Simulation summary

According to optB88-vdW, GaAl2PAs2(001) in Immm, #71 (5.7 Å thin film) has a work function of 4.77 eV. At the WC level, a (100) film of ScAlGe (about 8 Å thick (on the ordered crystal's own axes), with Tl for the outermost Al) shows a work function of 3.19 eV. At the r²SCAN level, HfTiMnRh(110) in P4mm, #99 (10.9 Å thin film) (remark: doubtful) shows a work function of 4.22 eV. According to HSEsol, TaMo2N3(10-10) in P-31m, #162 (12.9 Å thin film) has a work function of 3.80 eV. At the GAM level, an arsenic-on-tellurium substitution (site 3 of 3) in a sheet of ordered Sb2S0.5Te2.5 (substituted fraction x = 1/10) (remark: doubtful) shows a work function of 4.88 eV. According to TM, the (110) surface of Pt5Au in P4/mmm (9.9 Å film) has a work function of 5.62 eV. According to HISS, Mg5LaY2(100) in I4/mmm, #139 (10.6 Å thin film) has a work function of 3.53 eV. At the LDA level, an atomically thin sheet of ZrSnS2Se2 in Cm, #8 (1-layer-thick film) (remark: doubtful) shows a work function of 6.36 eV. At the SOGGA level, AgCu2Sn4(10-11) in R-3m, #166 (11.2 Å thin film) shows a work function of 4.17 eV. According to HSE06, Rh2NiAl4(11-20) in R-3m, #166 (10.3 Å thin film) has a work function of 4.75 eV. At the HSE06 level, Sc5Co2(110) in C2/c, #15 (10.8 Å thin film) shows a work function of 3.12 eV. At the r²SCAN level, W3Cr2(001) in P4/mmm, #123 (7.6 Å thin film) shows a work function of 4.35 eV. According to r2SCAN+SOC, LaPdAuAg(11-20) in R3m, #160 (11.5 Å thin film) has a work function of 3.74 eV. At the HSE06 level, a (001) film of SrPd5Bi2 (about 12 Å thick (on the ordered crystal's own axes), with As for the outermost Bi) shows a work function of 4.89 eV. At the PBEsol level, the (11-20) surface of Y3C in R-3m (3.5 Å film) shows a work function of 2.61 eV. At the PBEsol level, a sheet of Ta3CSe3 shows a work function of 4.73 eV. At the HSE06 level, Sc4AgZn(110) in P4/mmm, #123 (4.6 Å thin film) (remark: doubtful: the differences between the cells may be largely numerical noise or rounding) shows a work function of 3.13 eV. At the LDA level, ScPt2In(110) in P4/mmm, #123 (7.3 Å thin film) shows a work function of 4.35 eV. According to vdW-DF2, the (100) surface of PdAg5 in Cmmm (4.0 Å film) has a work function of 4.99 eV. At the LDA level, SrMgSi(100) in Pnma, #62 (15.5 Å thin film) shows a work function of 4.30 eV. According to HSE06, the (010) surface of MoIr5 in C2/m (3.8 Å film) has a work function of 5.44 eV. At the HSE06 level, LiMoOsAl(110) in F-43m, #216 (10.6 Å thin film) shows a work function of 4.11 eV. According to r²SCAN, a (101)-oriented slab of CrAl4 (~12 Å thick ({215} of the parent tetragonal lattice), outermost Al replaced by In) (remark: doubtful) has a work function of 4.36 eV. At the PBEsol level, the (001) surface of LaPdGe2 in Cmcm (8.8 Å film) shows a work function of 3.88 eV.